1. the reaction SiH3Cl* → SiH2Cl* + H* on Ru/Si-terminated CsCl-type RuSi(110) precovered with 3.1 PF3 per nm², 0.97 nm² cell: harmonic transition-state theory on rev-vdW-DF2 (remark: this method missed its lab check on clean surfaces' barriers; it may split as it lands) lg(k_fwd/s⁻¹) at 200 °C 11.1, lg(k_fwd/s⁻¹) at 300 °C 11.4, lg(k_fwd/s⁻¹) at 400 °C 11.7
2. reaction HfH(cyclo[CCHCHCHCH])CpCl* → HfHCpCl* + cyclo[CCHCHCHCH]* on Hf/N-terminated HfN(100): harmonic transition-state theory on optB88-vdW//rev-vdW-DF2 (remark: the same calculation in rev-vdW-DF2 missed its lab check on barriers) lg(k_fwd/s⁻¹) at 200 °C -3.5, lg(k_fwd/s⁻¹) at 300 °C -0.6, lg(k_fwd/s⁻¹) at 400 °C 1.4, log10 of the backward rate constant in site⁻¹ s⁻¹ at 300 °C and unit coverages 4.1
3. surface step NH3* + O* → NH2* + OH* on an Rh(111) slab carrying 11.9 preadsorbed O atoms per nm², slab cell with a surface area of 1.01 nm²: harmonic transition-state theory on optB88-vdW//rev-vdW-DF2 (remark: the same calculation in rev-vdW-DF2 missed its lab check on clean surfaces' barriers) log10 of the forward rate coefficient in s⁻¹ per surface site at 200 °C, for unit coverages of the reactants -4.7, log10 of the forward rate coefficient in s⁻¹ per surface site at 300 °C, for unit coverages of the reactants -1.7, log10 of the forward rate coefficient in s⁻¹ per surface site at 400 °C, for unit coverages of the reactants 0.5, log10 of the backward rate constant in site⁻¹ s⁻¹ at 300 °C and unit coverages 6.5
4. reaction Hf(cyclo[C(CH2)CHCHCHCH])* → Hf* + cyclo[C(CH2)CHCHCHCH]* on Si-terminated HfSi(210) (axes b < c < a): harmonic transition-state theory on r²SCAN+rVV10//rev-vdW-DF2 (remark: the same calculation in rev-vdW-DF2 missed its lab check on barriers) lg(k_fwd/s⁻¹) at 200 °C -20.4, lg(k_fwd/s⁻¹) at 300 °C -14.5, lg(k_fwd/s⁻¹) at 400 °C -10.4, log10 of the backward rate constant in site⁻¹ s⁻¹ at 300 °C and unit coverages 4.5
5. the reaction BH2N(C(CH3)(NCH3))(CH3)* → BHN(C(CH3)(NCH3))(CH3)* + H* on Ru(10-11): harmonic transition-state theory on optB88-vdW//rev-vdW-DF2 (remark: the same calculation in rev-vdW-DF2 missed its lab check on barriers; a lower, chelated state may have been missed) lg(k_fwd/s⁻¹) at 200 °C 11.6, lg(k_fwd/s⁻¹) at 300 °C 11.9, lg(k_fwd/s⁻¹) at 400 °C 12.1
6. AlH2Cl–H bond-breaking step AlH3Cl* → AlH2Cl* + H* on Al-terminated D023-ZrAl3(110): harmonic transition-state theory on optB88-vdW//rev-vdW-DF2 (remark: the same calculation in rev-vdW-DF2 missed its lab check on barriers) lg(k_fwd/s⁻¹) at 200 °C 13.0, lg(k_fwd/s⁻¹) at 300 °C 13.1, lg(k_fwd/s⁻¹) at 400 °C 13.1, log10 of the backward rate constant in site⁻¹ s⁻¹ at 300 °C and unit coverages 9.9
7. reaction Ir(cod)(Cp)* → Ir(Cp)* + cod* on Ir(211) precovered with 5.5 H per nm², 1.82 nm² cell, cod: 1,5-cyclooctadiene: harmonic transition-state theory on r²SCAN+rVV10//rev-vdW-DF2 (remark: the same calculation in rev-vdW-DF2 missed its lab check on clean surfaces' barriers; an adsorbate's ring lies on the surface, and has nearly left its metal; the barrier may be far too high, as the path may not begin at the reactant's lowest pose; DFT didn't follow the whole path; may be too fast, as any rise to the separated fragments isn't counted) lg(k_fwd/s⁻¹) at 200 °C -6.6, lg(k_fwd/s⁻¹) at 300 °C -2.6, lg(k_fwd/s⁻¹) at 400 °C 0.2
8. Ru(CO)5* → Ru(CO)4* + CO* on Al-terminated RuAl(100) with 6.2 CO nm⁻² preadsorbed, slab cell with a surface area of 1.61 nm²: harmonic transition-state theory on optB88-vdW//rev-vdW-DF2 (remark: the same calculation in rev-vdW-DF2 missed its lab check on clean surfaces' barriers; may be too fast, as any rise to the separated fragments isn't counted) lg(k_fwd/s⁻¹) at 200 °C 12.7, lg(k_fwd/s⁻¹) at 300 °C 13.1, lg(k_fwd/s⁻¹) at 400 °C 13.1
9. reaction Mo(CH2CHCH2)Cp(CO)2* → MoCp(CO)2* + CH2CHCH2* on Mo(321) precovered with 1.8 (Cp) per nm², slab cell with a surface area of 1.67 nm²: harmonic transition-state theory on RPBE//rev-vdW-DF2 (remark: an adsorbate's ring lies on the surface, and has nearly left its metal; it may split as it lands; the barrier may be far too high, as the path may not begin at the reactant's lowest pose; DFT didn't follow the whole path; may be too fast, as any rise to the separated fragments isn't counted) lg(k_fwd/s⁻¹) at 200 °C 8.6, lg(k_fwd/s⁻¹) at 300 °C 9.6, lg(k_fwd/s⁻¹) at 400 °C 10.3
10. reaction SiHCl3* → SiHCl2* + Cl* on Si-terminated PtSi(011) (axes b < a < c) precovered with 3.8 CH3 per nm², slab cell with a surface area of 1.58 nm²: harmonic transition-state theory on rev-vdW-DF2 (remark: this method missed its lab check on clean surfaces' barriers; the saddle is mainly another motion than the bond's breaking) lg(k_fwd/s⁻¹) at 200 °C 6.5, lg(k_fwd/s⁻¹) at 300 °C 7.4, lg(k_fwd/s⁻¹) at 400 °C 8.1, log10 of the backward rate constant in site⁻¹ s⁻¹ at 300 °C and unit coverages -4.4, log10 of the probability of reaction per impinging gas molecule at 300 °C, provided the layer does not block it -4.6
11. the reaction Al(CH3)2Cl* → Al(CH3)Cl* + CH3* on Al/Sc-terminated Al3Sc(111) precovered with 10.3 Sc per nm², 1.16 nm² cell: harmonic transition-state theory on rev-vdW-DF2 (remark: this method missed its lab check on clean surfaces' barriers; the surface itself rearranges; the program warned about an electronic state; an adsorbed state may be short-lived; it may split as it lands; the barrier may be too high, as the path starts above the reactants' lowest state; may be too fast, as any rise to the separated fragments isn't counted) lg(k_fwd/s⁻¹) at 200 °C 6.4, lg(k_fwd/s⁻¹) at 300 °C 7.6, lg(k_fwd/s⁻¹) at 400 °C 8.5
12. reaction TiCpCl3* → TiCl3* + (Cp)* on Al-terminated Al3Ti(110) precovered with 2.9 CH3CH(CH2)CH3 per nm², slab cell with a surface area of 1.4 nm²: harmonic transition-state theory on optB88-vdW//rev-vdW-DF2 (remark: the same calculation in rev-vdW-DF2 missed its lab check on clean surfaces' barriers; the program warned about an electronic state; the barrier may be too high, as the path starts above the reactants' lowest state; the layer rearranges into a higher form than its reference, and a lower one may exist; the search may have missed a lower arrangement of the layer; may be too fast, as any rise to the separated fragments isn't counted) lg(k_fwd/s⁻¹) at 200 °C -6.7, lg(k_fwd/s⁻¹) at 300 °C -3.4, lg(k_fwd/s⁻¹) at 400 °C -1.1
13. reaction Pt(CH3)3(Cp)* + H* → Pt(CH3)2(Cp)* + CH4* on Pt(111): harmonic transition-state theory on RPBE//rev-vdW-DF2 log10 of the forward rate coefficient in s⁻¹ per surface site at 200 °C, for unit coverages of the reactants -1.5, log10 of the forward rate coefficient in s⁻¹ per surface site at 300 °C, for unit coverages of the reactants 1.1, log10 of the forward rate coefficient in s⁻¹ per surface site at 400 °C, for unit coverages of the reactants 2.9
14. elementary step CH3CH2CH2CH2* → CH3CH2CH2CH* + H* on the Al/Cu-terminated θ-CuAl2(101) surface: harmonic transition-state theory on optB88-vdW//rev-vdW-DF2 (remark: the same calculation in rev-vdW-DF2 missed its lab check on barriers) lg(k_fwd/s⁻¹) at 200 °C -0.2, lg(k_fwd/s⁻¹) at 300 °C 2.1, lg(k_fwd/s⁻¹) at 400 °C 3.7, log10 of the backward rate constant in site⁻¹ s⁻¹ at 300 °C and unit coverages 6.6
15. cyclo[CH(SiCl)CHCHCHCH]* → (Cp)* + SiCl* on the Mo/Si-terminated tetragonal MoSi2(110) surface: harmonic transition-state theory on optB88-vdW//rev-vdW-DF2 (remark: the same calculation in rev-vdW-DF2 missed its lab check on barriers) lg(k_fwd/s⁻¹) at 200 °C 5.3, lg(k_fwd/s⁻¹) at 300 °C 6.8, lg(k_fwd/s⁻¹) at 400 °C 7.8, log10 of the backward rate constant in site⁻¹ s⁻¹ at 300 °C and unit coverages 8.7
16. surface reaction CH3CHCHC_ads → CH3CCHC_ads + H_ads on CoSi2(110), Co/Si termination: harmonic transition-state theory on optB88-vdW//rev-vdW-DF2 (remark: the same calculation in rev-vdW-DF2 missed its lab check on barriers) lg(k_fwd/s⁻¹) at 200 °C 8.9, lg(k_fwd/s⁻¹) at 300 °C 9.5, lg(k_fwd/s⁻¹) at 400 °C 10.0, log10 of the backward rate constant in site⁻¹ s⁻¹ at 300 °C and unit coverages 9.3
17. splitting of Ni(C2H4)Cl* into co-products NiCl* and C2H4* on the (111) face of nickel: harmonic transition-state theory on RPBE//rev-vdW-DF2 lg(k_fwd/s⁻¹) at 200 °C 4.8, lg(k_fwd/s⁻¹) at 300 °C 6.0, lg(k_fwd/s⁻¹) at 400 °C 6.9, log10 of the backward rate constant in site⁻¹ s⁻¹ at 300 °C and unit coverages 10.9
18. the reaction CuO(cod)* → CuO* + cod* on Cu(111), cod: 1,5-cyclooctadiene: harmonic transition-state theory on rev-vdW-DF2 (remark: this method missed its lab check on barriers; the saddle has no imaginary mode on a rigid slab) lg(k_fwd/s⁻¹) at 200 °C 1.6, lg(k_fwd/s⁻¹) at 300 °C 3.7, lg(k_fwd/s⁻¹) at 400 °C 5.1, log10 of the backward rate constant in site⁻¹ s⁻¹ at 300 °C and unit coverages 12.2
19. reaction Al(acac)I* → AlI* + acac* on Al-terminated NiAl(100), acac: acetylacetonate: harmonic transition-state theory on rev-vdW-DF2 (remark: this method missed its lab check on barriers) lg(k_fwd/s⁻¹) at 200 °C 4.1, lg(k_fwd/s⁻¹) at 300 °C 5.8, lg(k_fwd/s⁻¹) at 400 °C 7.0, log10 of the backward rate constant in site⁻¹ s⁻¹ at 300 °C and unit coverages 5.6
20. reaction Ni(CH2CHCH2)2* → Ni(CH2CHCH2)* + CH2CHCH2* on Ni-terminated δ-Ni2Si(100) (axes b < a < c) precovered with 4.8 I per nm², slab cell with a surface area of 1.05 nm²: harmonic transition-state theory on rev-vdW-DF2 (remark: this method missed its lab check on clean surfaces' barriers; close to its periodic image, so may depend on the cell's size; the layer rearranges into a higher form than its reference, and a lower one may exist; may be too fast, as any rise to the separated fragments isn't counted) lg(k_fwd/s⁻¹) at 200 °C 8.4, lg(k_fwd/s⁻¹) at 300 °C 9.0, lg(k_fwd/s⁻¹) at 400 °C 9.4
21. reaction Ti(N(CH3)2)CpN* → Ti(N(CH3)2)(Cp)* + N* on N/Ti-terminated TiN(100): harmonic transition-state theory on RPBE//rev-vdW-DF2 lg(k_fwd/s⁻¹) at 200 °C -15.8, lg(k_fwd/s⁻¹) at 300 °C -10.7, lg(k_fwd/s⁻¹) at 400 °C -7.1, log10 of the backward rate constant in site⁻¹ s⁻¹ at 300 °C and unit coverages 10.9
22. the reaction CH3OH* → CH2OH* + H* on Al/Cu-terminated η2-CuAl(001) (axes b < c < a): harmonic transition-state theory on RPBE//rev-vdW-DF2 lg(k_fwd/s⁻¹) at 200 °C -3.9, lg(k_fwd/s⁻¹) at 300 °C -1.2, lg(k_fwd/s⁻¹) at 400 °C 0.7, log10 of the backward rate constant in site⁻¹ s⁻¹ at 300 °C and unit coverages -0.5, base-10 logarithm of the reactive sticking coefficient at 300 °C -13.8
23. CH3NC(CH3)NC* + O* -> CH2NC(CH3)NC* + OH* on Co (0001): harmonic transition-state theory on RPBE//rev-vdW-DF2 log10 of the forward rate coefficient in s⁻¹ per surface site at 200 °C, for unit coverages of the reactants -2.4, log10 of the forward rate coefficient in s⁻¹ per surface site at 300 °C, for unit coverages of the reactants 0.2, log10 of the forward rate coefficient in s⁻¹ per surface site at 400 °C, for unit coverages of the reactants 1.9, log10 of the backward rate constant in site⁻¹ s⁻¹ at 300 °C and unit coverages 6.2
24. the reaction Zr(CH3O)(MeCp)(CH3)* → Zr(MeCp)(CH3)* + CH3O* on Si-terminated ZrSi2(021) (axes c < a < b): harmonic transition-state theory on RPBE//rev-vdW-DF2 lg(k_fwd/s⁻¹) at 200 °C 7.9, lg(k_fwd/s⁻¹) at 300 °C 8.8, lg(k_fwd/s⁻¹) at 400 °C 9.4, log10 of the backward rate constant in site⁻¹ s⁻¹ at 300 °C and unit coverages 5.3